DFT results

Q: What does r²SCAN+rVV10 give for MoCl5 adsorbed on a full inhibitor layer of ethanol (bound by EtOH → C2H5O* + H*; 5.1 per nm²), less one molecule per cell, on bare (001) face of TiSi2 in the C54 structure (Strukturbericht notation) (1.57 nm² cell) (remark: the slab has a lower form)?
A: The minimum Cl(molecule)–Ti(surface) distance is 2.51 Å, the h(Mo) of the precursor above the uppermost heavy atom of the unperturbed layer is 0.3 Å and the q_Bader of the adsorbed molecule is -0.82 e.

Task: estimate the r²SCAN+rVV10 result for MoCl5 adsorbed on a full inhibitor layer of pentanenitrile (bound by BuCN → C5H8N* + ½ H2; 2.8 per nm²), less one molecule per cell, on clean TiN(100) surface (1.78 nm² cell) (remark: its electronic state is in doubt).
Answer: minimum Cl(molecule)–Ti(surface) distance 2.40 Å, h(Mo) of the precursor above the uppermost heavy atom of the unperturbed layer -2.7 Å and q_Bader of the adsorbed molecule -1.43 e

Task: estimate the r²SCAN+rVV10 result for TiCl4 adsorbed on a full inhibitor layer of acetylacetone (enol) (bound by Hacac + OH* → C5H7O2* + H2O; 2.0 per nm²), less one molecule per cell, on amorphous TiO2 surface with an OH density of 4.1 nm⁻² (1.46 nm² cell) (remark: a better pose may have been missed; one patch of a glass that a learned potential made).
Answer: minimum Cl(molecule)–Ti(surface) distance 2.65 Å, minimum Ti(molecule)–O(surface) distance 1.94 Å, h(Ti) of the precursor above the uppermost heavy atom of the unperturbed layer -2.7 Å and q_Bader of the adsorbed molecule -0.18 e